Crystal; Symmetry; Case; Method; Remark; Result; measured
NaLiBe2Bi2; #164; -; GGA-PBEsol; doubtful: the gap is so narrow that the bands may be inverted; me* 0.27 m0; -
ScIr2Ga4; #166; -; HSE06; -; atomic volume 16.0 Å³/atom; -
3R-MoSSe; -; under biaxial strain of -0.75% in the (0001) plane; GW (G0W0@HSE06); -; calculated min. direct gap 2.259 eV; -
MnFe2Ni3; #10; -; GGA-PBEsol; without LO-TO splitting; maximum zone-center phonon frequency (no LO-TO splitting) 304 cm-1; -
AlInSi2S6; Cm; +1.2% uniaxial strain along [100]; HSE06+D3(BJ); -; atomic volume 20.1 Å³/atom; -
Sr2SbCl; R-3m; -; BEEF-vdW; -; "hole effective mass mh* harmonically averaged over directions 0.542 m0; arithmetic mean of the Voigt and Reuss shear moduli 11.44 GPa; E_VRH 29.21 GPa; C11 44.64 GPa; C12 17.91 GPa"; -
VPd2Pt; P4/mmm; -; HSE06; -; net magnetic moment μ 0.35 μB/atom; -
BaTi2P2; #139; -; LDA; -; formation enthalpy -1.10 eV/atom; -
InGa2AlN2As2; #8; -; HSE06; -; calculated band-gap energy 0.00 eV; -
MgAg5; P-62m; -; r²SCAN; -; intrinsic resistivity at 300 K 3.3 micro-ohm cm; -
RbBrF2; P63/mmc; -; revTPSS; -; atomic volume 28.1 Å³/atom; -
TaGe; #43; -; OFR2; -; calculated band-gap energy 0.00 eV; -
K2CdZnF6; #225; -; PET-MAD-S 1.6 (machine-learned potential); without LO-TO splitting; maximum zone-center phonon frequency (no LO-TO splitting) 533 cm-1; -
MgAu2SiTe4; #121; -; r²SCAN; -; calculated min. direct gap 0.261 eV; -
BaSr2Sc4O9; #166; -; rigid-ion Morse (force field); -; atomic volume 14.3 Å³/atom; -
Al5Bi2As2Sb; #160; -; HLE17; -; calculated min. direct gap 0.161 eV; -
AgBrCl; #11; -1% strain applied along the [010] axis; vdW-DF-C09; -; "DOS within ~0.2 eV of EF 0.783 states/eV per atom; energy relative to the unstrained structure 0.124 meV/atom; axial stress under uniaxial loading (tensile positive) -0.374 GPa"; -
ordered GaTe0.5S0.5; #186; at a pressure of 1 GPa; rVV10; -; min. optical phonon freq. at Γ (imag. as negative) 20.32 cm-1; -
TiRh2Li; #123; -; r²SCAN; -; basal-plane resistivity scaling figure of merit (ρ0λ) 11.30 10⁻¹⁶ Ω m²; -
ScInN2; P3m1; at 4 GPa; GGA-PBEsol; without LO-TO splitting; maximum zone-center phonon frequency (no LO-TO splitting) 573 cm-1; -
Cd4S2SeTe; #8; -; AM05; -; calculated min. direct gap 0.436 eV; -
Cu2Zn3; #166; -; MS-B86bl; -; DOS within ~0.2 eV of EF 0.205 states/eV per atom; -
Ga3BP4; #160; -; GFN1-xTB (tight binding); -; "C44 39.01 GPa; Poisson's ratio (Voigt–Reuss–Hill average) 0.291; theoretical Vickers hardness (Hv, empirical model) 6.067 GPa; aggregate compressional wave velocity VP 6.178 km/s; isotropic aggregate VS 3.352 km/s; θD from the mean sound velocity 410.5 K"; -
W2RhAl; #139; -; GGA-PBEsol; without LO-TO splitting; maximum zone-center phonon frequency (no LO-TO splitting) 334 cm-1; -
Sr2CdI6; #12; -; rVV10; -; calculated band-gap energy 1.86 eV; -
InGaPSb; #6; -; HSE06; -; average distance between Ga and its 4 nearest neighbours 2.535 Å; -
ordered ZnS0.5Te0.5; #160; -; GGA-PBEsol; -; atomic volume 23.4 Å³/atom; -
baddeleyite-type TiO2; #14; -; HSE06; -; calculated min. direct gap 3.920 eV; TiO2 (anatase, I41/amd): smallest direct gap 3.5 eV
Na2HgBr3Cl; Amm2; -; GGA-PBEsol; -; calculated band-gap energy 1.98 eV; -
Ni2CuAl4; I4/mmm; on the lattice of Ni2CuZn4; r2SCAN+rVV10; -; "DOS within ~0.2 eV of EF 0.324 states/eV per atom; maximum spin magnetic moment on a single atom 0.000 μB"; -
TaMo2SiC4; P3m1; -; r²SCAN; -; intrinsic resistivity at 300 K 49.0 micro-ohm cm; -
Ge2Sn4SiC; #38; +1.6% strain applied along the [100] axis; WC; -; DOS within ~0.2 eV of EF 0.217 states/eV per atom; -